RPBE run on InRh2Zn(110) surface [Fm-3m] finished: H adsorption energy (RPBE) = -0.41 eV
RPBE run on Ni4PbTa(010) surface [Cmcm] finished: H adsorption energy (RPBE) = -0.08 eV